Simulation summary

compound  system  method  remark  result
protonation of adsorbed acac by CH<sub>3</sub>OH* to form Hacac* and CH<sub>3</sub>O* on Ir(111)  Hacac: acetylacetone (enol), acac: acetylacetonate  harmonic transition-state theory on RPBE//rev-vdW-DF2  -  common logarithm of the rate constant of the forward reaction in s⁻¹ per site, at 200 °C and unit coverages 7.2; common logarithm of the rate constant of the forward reaction in s⁻¹ per site, at 300 °C and unit coverages 8.2; common logarithm of the rate constant of the forward reaction in s⁻¹ per site, at 400 °C and unit coverages 9.0
CH<sub>2</sub>NC(CH<sub>3</sub>)NC* → CHNC(CH<sub>3</sub>)NC* + H* on Ru(10-15)  -  rev-vdW-DF2  -  stretched C-H bond length in the TS geometry (bond breaking) 1.58 Å; TS imaginary mode frequency with a frozen slab (absolute value) 839 cm-1; Q<sub>ads</sub>^TS (Bader, net) -1.05 e; ZPE correction to the forward barrier -0.15 eV
atomic O adsorbed on hydroxylated α-Al2O3(0001), with 15.3 bridging OH per nm²  coverage 0.73 per nm²  ωB97M-V//r2SCAN+rVV10  not checked against measurements  E<sub>ad</sub> (negative values indicate attraction to the surface) -1.08 eV; adsorption energy per half O<sub>2</sub> molecule consumed, free O<sub>2</sub> as reference 1.60 eV
SiO<sub>2</sub>/Si(110) stack  Si atom (bonded to 1 H at 1.47 Å, 2 O at 1.62 to 1.63 Å and 1 Si at 2.34 Å; 1.4 Å into the amorphous SiO2 from the interface) in a stack  HSE06  one small model of the interface  ground-state intrinsic atomic orbital (IAO) charge on the silicon atom 1.20 e